DFT results

interstitial H near the a-HfO2/a-InGaZn4O7 interface, 3.4 Å inside a-InGaZn4O7 from interface 1, coordinated by 1 O (q = +1) or 2 Zn (q = -1); HISS (remark: one site in one model; a metastable level in HSE06; a charge may be bound only by the small cell; the same calculation in HSE06 missed its lab check); defect level (0/-1) above E_V of a-InGaZn4O7: 1.89 eV
V_O near the a-Al2O3/a-InGaZn4O7 interface, at a depth of 5.0 Å in amorphous InGaZn4O7 from interface 1, with 1 Ga and 3 Zn nearest neighbors; TASK (remark: one site in one model; the glass itself may hold the carrier; includes a wider rearrangement of the stack; a lower structure may be missing; the same calculation in HSE06 missed its lab check); defect level (+2/0) above E_V of a-InGaZn4O7: 0.92 eV